With r2SCAN ΔSCF on r2SCAN+rVV10 geometries, we obtain for a surface Zr atom (bonded to 6 O, and to Cl of the adsorbate; 1.7 Å below the adsorbate-free surface's top heavy atom; one of 2 alike) beside intact adsorbed SiCl4 on OH-terminated m-ZrO<sub>2</sub>(-111) (4.5 bridging OH nm⁻²) (surface coverage 0.75 nm⁻²) (remark: its lab check passed, but had no case like this; partly dissociated, with a bond stretched by over 18%; its calibration, in a metal, may not carry over; a bond of the surface opens; less sure for a transition metal in a compound) a Zr 3d5/2 binding energy (referenced to the vacuum level of the adsorbate-free surface, calibrated to one measured line) of 186.29 eV.